At the r²SCAN+rVV10 level, CsBaLaCl6 (space group P-31c) shows a ΔH_f of -2.70 eV per atom.
At the r²SCAN+rVV10 level, C11H18EuI2N4O3 (space group P-1) shows a ΔH_f of -0.38 eV per atom.
At the r²SCAN+U level, orthorhombic YU₂O₆ (space group Imm2, No. 44) shows a ΔH_f of -3.74 eV per atom.
According to r²SCAN, MoNi2Pt2 (space group C2/m) has a ΔH_f of -0.20 eV per atom.
At the r²SCAN level, tetragonal Sr₂Ni₃IrGe₄ (space group P4̄m2, No. 115) shows a ΔH_f of -0.53 eV per atom.
At the r²SCAN+rVV10 level, Li3CmTe3 (space group R-3) shows a ΔH_f of -1.30 eV per atom.
At the r²SCAN+rVV10 level, monoclinic La₆Pt₂AsSe₃ (space group C2/m, No. 12) shows a ΔH_f of -1.81 eV per atom.
According to r²SCAN+rVV10, monoclinic Sn₆AsTe₃Se₂ (space group C2/m, No. 12) has a ΔH_f of -0.28 eV per atom.
According to r²SCAN, monoclinic Ca₃MgZn₃ (space group C2/m, No. 12) has a ΔH_f of -0.22 eV per atom.
At the r²SCAN level, Lu5Si3B (space group P63/mcm) shows a ΔH_f of -0.62 eV per atom.
According to r²SCAN+rVV10, tetragonal Sr₇Sb₃N₂ (space group I4/mmm, No. 139) has a ΔH_f of -1.15 eV per atom.
According to r²SCAN, monoclinic Y₃InO (space group C2/c, No. 15) has a ΔH_f of -1.52 eV per atom.